Computed values

- zirconium diboride (P6/mmm, #191), (10-10)-oriented surface, AlB2-type structure, 16.5 Å thick slab, stepped surface, 3.17 × 7.10 Å cell, Zr atom 1.53 Å below the topmost atom: DFT-r2SCAN (remark: r2SCAN probably overstates the clean faces' magnetism) QTAIM atomic charge 1.55 e, shortest Zr-B interatomic distance 2.347 Å, atomic moment μat 0.03 μ_B
- hafnium carbide (Fm-3m, #225), (110)-oriented surface, 16.4 Å thick slab, stepped cleavage, 4.64 × 6.56 Å surface cell, C atom 1.47 Å below the topmost atom: DFT-r2SCAN QTAIM atomic charge -1.90 e, shortest C-Hf interatomic distance 2.129 Å
- ceria (Fm-3m, #225), (110)-oriented surface, fluorite structure, 15.4 Å slab, stepped cleavage, lateral cell 3.85 Å by 10.88 Å, oxygen atom (O) lying 1.83 Å under the outermost atom: DFT-r2SCAN (remark: may depend on the slab's thickness) QTAIM atomic charge -1.17 e, shortest O-Ce interatomic distance 2.285 Å
- strontium oxide (Fm-3m, #225), (111)-oriented surface, stepped cleavage, slab 17.9 Å thick, in-plane lattice vectors of 7.30 and 7.30 Å at 60° to each other, oxygen atom 1.33 Å deeper than the top atom of one face: DFT-r2SCAN (remark: may depend on the slab's thickness) QTAIM atomic charge -1.51 e, shortest O-Sr interatomic distance 2.309 Å
- strontium titanate (Pm-3m, #221), (110)-oriented surface, cubic perovskite structure, 16.6 Å slab, with a stepped cut in a cell of 5.52 × 7.81 Å, for the outermost O atom: DFT-r2SCAN (remark: in r2SCAN the structure is unstable, or nearly so, even before it's strained; may depend on the slab's thickness) QTAIM atomic charge -1.19 e, shortest O-Ti interatomic distance 1.749 Å
- TaN (P-6m2), (11-20) surface, WC-type structure, 16.1 Å slab, with a stepped cut in a cell of 2.88 × 10.17 Å, on one of the slab's two faces, for the N atom 0.47 Å below the outermost atom: DFT-r2SCAN (remark: r2SCAN probably overstates the clean faces' magnetism) QTAIM atomic charge -1.60 e, shortest N-Ta interatomic distance 2.092 Å, atomic moment μat 0.00 μ_B
- diplatinum silicide (I4/mmm, #139), (110)-oriented surface, 16.7 Å thick slab, stepped cleavage, 5.58 × 5.96 Å surface cell, Pt atom 1.03 Å below the topmost atom: DFT-r2SCAN QTAIM atomic charge -0.84 e, shortest Pt-Si interatomic distance 2.331 Å